Computed values

| compound | symmetry | functional | cell parameter a [angstrom] | c-axis lattice parameter [angstrom] | density ρ [g cm⁻³] | average nearest-neighbor distance [angstrom] | shortest Mg–X distance (X in the first shell) [angstrom] | maximum first-shell bond length around magnesium [angstrom] |
|---|---|---|---|---|---|---|---|---|
| MgGeZnSe3 | No. 156 | HSE06 | 3.883 | 9.468 | 5.363 | 2.722 | 2.738 | 2.741 |